formula & case & functional & remark & result \\
\hline
reaction SiHCl$_3$* → SiCl$_3$* + H* on Si-terminated tetragonal WSi$_2$(112) precovered with 4.0 N(CH$_3$)$_2$ per nm² & surface cell area 1.24 nm² & harmonic transition-state theory on r²SCAN+rVV10//rev-vdW-DF2 & the same calculation in rev-vdW-DF2 missed its lab check on clean surfaces' barriers; the barrier may be too low, as DFT didn't follow the whole path; may be too fast, as any rise to the separated fragments isn't counted & 200 °C forward rate constant, log10(k/s⁻¹) 2.8; 300 °C forward rate constant, log10(k/s⁻¹) 4.5; 400 °C forward rate constant, log10(k/s⁻¹) 5.7; log10 γ (reaction probability per gas-phase collision with the surface, no blocking by the layer, 300 °C) -8.4 \\
the gas-phase ligand exchange Pt(MeCp)(CH3)3 + Al(C2H5)3 → Pt(C2H5)(MeCp)(CH3)2 + Al(C2H5)2(CH3) & - & r²SCAN-D4//ωB97X-D3(BJ) & not checked against measurements; a lower saddle may exist & 298 K enthalpy of the transition structure for elementary step 1 of 2 on the singlet PES relative to infinitely separated reactants 47.7 kJ mol⁻¹ \\